Computed values

Compound & Symmetry & Case & Theory & Remark & Result \\
\hline
gas-phase reaction SiH2(NMe2)2 + NH3 → SiH(NH2)(NMe2)2 + H2 & - & - & CCSD(T)//PBE0-D3(BJ) & not checked against measurements; the barrier from the reactants' complex may be much higher & activation enthalpy at 298 K (one step, from separated reactants) 147.2 kJ/mol \\
e + SnCl₄(PH₃) → Cl + SnCl₃(PH₃)+ + 2e (dissociative ionization, gas phase) & - & - & r2SCAN-D4//ωB97X-D3(BJ) & not checked against measurements & thermochemical threshold energy at 0 K 10.42 eV \\
P42/nmc tetragonal Hf₀.₅Zr₀.₅O₂ containing 37.5% titanium on the metal sites & - & no applied stress, one SQS realization with cell contents Ti₁₂Hf₁₀Zr₁₀O₆₄ & DFT (LDA) & not checked against measurements; the tetragonal cell is distorted, and is tetragonal only on average & shortest edge of the pseudocubic cell 4.907 Å; middle edge of the pseudocubic cell 4.954 Å; longest edge of the pseudocubic cell 5.163 Å \\
AlH₂(N(CH₃)₂) surface species on Mo(110) & - & - & r2SCAN+rVV10//rev-vdW-DF2 & the same calculation in rev-vdW-DF2 missed its lab check & adsorption energy (negative if bound) -3.58 eV; formation energy (against Al(s), CH4(g), NH3(g) and H2(g)) -0.83 eV \\
alpha-aluminum(III) oxide & - & V_O–C_O, charge +1, spin 1/2, about C1 symmetry, nucleus: C with 4 Al at 1.87 to 2.08 Å, part of the defect and with the most spin & DD-PBE0 on HSE06 geometries & - & isotropic ¹³C hyperfine coupling a 42.1 MHz; axial ¹³C hyperfine coupling b (A∥ = a + 2b) 65.7 MHz; net spin on the atom (in its Voronoi cell) 0.754 electrons \\
gas-phase dissociative ionization e⁻ + SnMe2(iPr) → SnMe(iPr) + CH3⁺ + 2 e⁻ & - & - & r2SCAN-D4//ωB97X-D3(BJ) & not checked against measurements & thermochemical threshold energy at 0 K 11.83 eV \\
hydroxylated (1̄11) surface of monoclinic ZrO₂ with 4.5 bridging OH groups per nm² & - & surface O atom (bonded to 3 Zr, and to Hf of the adsorbate; 1.1 Å below the adsorbate-free surface's top heavy atom) beside the adsorbed product of the step O-H* + HfCl4 → O-HfCl3* + HCl, at a coverage of 0.75/nm² & PBEsol ΔSCF on r2SCAN+rVV10 geometries & its lab check passed, but had no case like this; the product may have lower forms & core-level O 1s binding energy (from the vacuum level of the adsorbate-free surface, calibrated to one measured line) 534.63 eV; core-level O 1s binding-energy shift (relative to the substrate's own line) -0.20 eV \\
SiO₂ (silicon(IV) oxide) & P3₁21 & α-quartz type, equibiaxial tensile strain in the (101̄0) plane, relaxed along the plane normal & DFT (r2SCAN) & - & volume change (at 0.8% biaxial strain) 1.4 %; volume change (at 2% biaxial strain) 3.6 %; volume change (at 4% biaxial strain) 7.8 %; volume change (at 4.5% biaxial strain) 9.0 %; volume change (at 5% biaxial strain) 10.2 %; volume change (at 6% biaxial strain) 11.7 % \\